First-principles data

Task: estimate the PET-MAD result for the (10-12) face of YAlSi₂ (P-3m1).
Answer: transition-state energy ETS for dissociative adsorption of H₂ (ML force field for both relaxation and energies) 0.32 eV, E_ads(H₂, molecular) (MLIP energies and geometries) -0.20 eV and E_ads(dissociated H₂, adjacent fragments, MLIP//MLIP) -1.14 eV

Q: What does PET-MAD give for the (011) face of Nd₃Cu₄Ge₄ (Immm)?
A: The transition-state energy ETS for dissociative adsorption of H₂ (ML force field for both relaxation and energies) is -0.12 eV, the E_ads(H₂, molecular) (MLIP energies and geometries) is -0.21 eV and the E_ads(dissociated H₂, adjacent fragments, MLIP//MLIP) is -0.30 eV.